Calculated properties

Compound  System  Method  Remark  Initial-state Zn 1s core-level binding energy shift relative to the Zn average in the defect-free film [eV]  Zn 1s BE shift (initial state only, same atom, defective minus pristine) [eV]
low-density a-InGaZnO₄ (ρ = 5.53 g/cm³)  Zn atom (bonded to 4 O; 3.03 Å from the defect) at interstitial H (charge +1; as a hydroxyl; nearest metals Zn at 2.5 Å, Ga at 2.5 Å, Zn at 2.5 Å, Ga at 2.7 Å and Zn at 3.0 Å)  r²SCAN  not checked against measurements; a learned potential made the glass; without the cell's charged background, about 0.2 eV higher per unit of positive charge; with the core hole its sign may differ  0.15  0.19